DFT results

With DFT-r2SCAN, we obtain for Ti at the Σ11 (113)[1-10] symmetric tilt grain boundary in bcc Mo (substituting for Mo 2.7 Å from the boundary plane, one solute atom per 0.99 nm²) (remark: this method missed its lab check) an E_seg vs. substitutional solute in bulk Mo (E_seg < 0: segregation favored) of 0.07 eV.